Compound  Space group  Case  experiment  Theory  Remark  Result
In2Al4NP5  P1  neutral Al vacancy (site 3 of 4), 24-atom cell, from the pure elements  -  r2SCAN  -  formation energy 3.41 eV
Zr3PtSe8  -  isolated sheet  -  HSE06@PBE  -  theoretical band gap 0.97 eV
Sb2Se3  Pnma  -  band gap = 1.2 eV (orthorhombic)  HSE06@PBE  -  theoretical band gap 1.19 eV
Si2CGe  R3m  neutral Si-on-Ge antisite defect (site 1 of 2), 32-atom cell, from the pure elements  -  LDA  doubtful: it includes the strain energy of another functional's geometry  formation energy -0.23 eV